DFT results

crystal & symmetry & method & remark & result \\
\hline
MgV$_2$Ir$_3$Sb$_3$ & Cc & r²SCAN+SOC & - & band gap E$_g$ including spin-orbit coupling (r2SCAN) 0.40 eV \\
RuCuZnAl & Pmmm & r2SCAN & - & average volume per atom 12.9 Å^3/atom \\
monoclinic ThK2F7 & C2/c, no. 15 & r2SCAN & - & mean atoms-in-molecules (AIM) charge on K 0.91 e; mean atoms-in-molecules (AIM) charge on Th 3.02 e; mean atoms-in-molecules (AIM) charge on F -0.69 e \\
Gd$_2$Hf$_2$O$_5$S$_2$ & I4/mmm & r2SCAN & - & spacing between the uppermost valence band and the next one of like spin 0.00 eV \\
NbF$_4$ & I4/mmm & r²SCAN+rVV10 & - & bulk modulus 59 GPa \\
Pt$_2$Ge$_3$ & P6$_3$/mmc & r2SCAN & elastically unstable & calculated density 11.4 g/cm³ \\
Sn(SCN)2 & P-1 & r²SCAN+rVV10 & - & elastic stiffness constant C$_{24}$ -3.0 GPa; elastic stiffness constant C$_{25}$ 2.6 GPa; elastic stiffness constant C$_{26}$ -3.7 GPa; elastic stiffness constant C$_{34}$ 2.2 GPa; elastic stiffness constant C$_{35}$ -4.7 GPa; elastic stiffness constant C$_{36}$ 0.5 GPa \\
Ni$_{21}$B$_6$Sb$_2$ & Fm$\bar{3}$m & r2SCAN & - & calculated E$_g$ (with SOC) 0.00 eV \\
Sr2PdPt4Ge3 & P-4m2 & r2SCAN & - & density of states at the Fermi level with spin-orbit coupling 0.53 per eV per atom \\
ZnAsF$_5$ & C2/c & r2SCAN & - & average volume per atom 13.3 Å^3/atom \\
La$_4$In$_3$Ge & Pmm2 & r2SCAN & - & free-carrier plasma frequency 1.90 eV; RMS Fermi velocity 3.01 ×10⁵ m/s; product of electrical resistivity ρ and carrier mean free path λ 44.5 ×10⁻¹⁶ Ω m²; minimum plasma frequency 0.49 eV; maximum Drude plasma frequency 2.89 eV; resistivity × MFP along the best axis 19.4 ×10⁻¹⁶ Ω m² \\
Gd2MgIrO6 & P21/c & HSE06 & - & calculated band gap 1.36 eV \\
Ba$_2$Pt$_6$GaSi & R$\bar{3}$m & r2SCAN & - & N(E$_F$) 0.52 per eV per atom \\
Sc$_3$SeI$_4$Cl$_3$ & P3m1 & r²SCAN+rVV10 & - & in-plane (ab) hole effective mass 1.0 m₀; m$_h$* (∥ c) 5.9 m₀ \\
Li$_2$PdBr$_5$ & Cmcm & r²SCAN+rVV10 & - & Pd 4d orbital occupancy per atom 8.7; palladium 4d band centre (filled states only, Fermi level at zero) -3.38 eV; Br 4p orbital occupancy per atom 5.4; bromine 4p band centre (filled states only, Fermi level at zero) -2.67 eV \\
Ca6Ga2N & Fm-3m & r2SCAN & - & elastic stiffness constant C$_{11}$ 35.6 GPa; elastic stiffness constant C$_{12}$ 35.0 GPa; elastic stiffness constant C$_{44}$ 33.4 GPa \\
Fe2RuGe & Pmmm & r2SCAN & - & absorption cross section per unit volume of a small sphere in water from 400 to 700 nm 12 μm²/μm³; absorption cross section per unit volume of a small sphere in water from 700 to 1350 nm 3.8 μm²/μm³ \\
MgZr$_8$ & I4/mmm & r2SCAN & - & L* value 80; a* 1; CIELAB b* (+ yellow, − blue) 1; colour coordinate C* (CIELAB) 1 \\
Na$_2$AcPuO$_6$ & P2$_1$/c & r²SCAN+U & - & calculated band gap 2.25 eV \\
C$_3$H$_5$LiO$_2$ & P2$_1$/c & r²SCAN+rVV10 & - & band gap pressure coefficient 24.7 meV/GPa; calculated band gap volume deformation potential -0.34 eV; calculated dE_g^dir/d ln V -0.34 eV; bulk modulus of elasticity 13.6 GPa \\
KLi$_2$LaSb$_2$ & P$\bar{3}$m1 & r²SCAN+rVV10 & - & ΔE$_{hull}$ 0.0 meV/atom; energy of cohesion 3.31 eV atom⁻¹; calculated density 4.20 g/cm³; formation energy E$_f$ calculated with spin–orbit coupling (SOC) -0.982 eV atom⁻¹ \\
Mn$_2$GaCr$_3$O$_8$ & R$\bar{3}$m & HSE06 & - & calculated band gap 3.86 eV \\
NaAgUSe$_3$ & Cmcm & HSE06 & - & calculated min. direct gap 2.19 eV \\
DyBi & Fm-3m & r²SCAN+rVV10 & - & density of states at the Fermi level with spin-orbit coupling 0.15 per eV per atom \\